[r²SCAN+rVV10] Cu3TeS in P21/m: universal anisotropy index = 2.3
[r²SCAN with HSE06 band edges] Nb3Bi7O18 in P1, Pb-for-Bi substitution, 1a site (0.91, 0.71, 0.41), most favorable growth conditions for the defect: formation energy with Fermi level in mid gap = 0.19 eV
[DFT (r2SCAN)] NiFe4Mo in F-43m: elastic constant (C12) = 92.0 GPa
[r²SCAN + spin-orbit coupling] FeCsP2O7 in P21/c: orbital moments (spins along [−0.79 0 1], Fe) = 0.013 μB, orbital moments (spins along b, Fe) = 0.013 μB
[DFT (r2SCAN)] Au2NiLa6 in P21/c: field gradient Vzz (Ni) = 5.94 ×10²¹ V/m², field gradient's asymmetry (Ni) = 0.72, quadrupole coupling size (Ni) = 23.3 MHz, highest NQR line (Ni) = 12.6 MHz, field gradient Vzz (Au) = 15.9 ×10²¹ V/m², field gradient's asymmetry (Au) = 0.60
[r²SCAN + spin-orbit coupling] C4H5LiO2 in C2/c, hole carriers: Seebeck coefficient at 600 K (doping 1e+21 per cm³) = 116 μV/K
[r²SCAN + spin-orbit coupling] Rh6CrTa in P4/mmm: orbital moments (spins along c, Cr) = 0.002 μB, orbital moments (spins along a, Cr) = 0.008 μB
[r²SCAN+rVV10 shifted to the HSE06 gap] Cs2Pb2TeS2 in C2/m: direct absorption at 589 nm = 7.4 per μm
[r²SCAN with independent particles and G0W0's gap] rutile TiO2, r²SCAN-relaxed geometry: electronic permittivity = 6.12; vs measured: electronic permittivity = 7.37 (rutile, weighted mean over directions)
[DFT (r2SCAN)] Ga4Ir2RhCa in R-3m, 193Ir Mössbauer effect: quadrupole splitting (Ir) = 0.19 mm/s, field gradient Vzz (Ir) = 1.26 ×10²¹ V/m², field gradient's asymmetry (Ir) = 0.00
[DFT (r2SCAN)] Ir6CoV in P4/mmm: quadrupole coupling size (Co) = 4.49 MHz, highest NQR line (Co) = 0.963 MHz
[DFT (r2SCAN)] NiBaN in P4/mmm: daylight through a 10 nm film = 56 %